First-principles data

Task: estimate the r2SCAN result for hexagonal AgFeO2 [P63/mmc, No. 194] (up-up-down-down spin configuration).
Answer: total magnetic moment per atom 0.00 μ_B/atom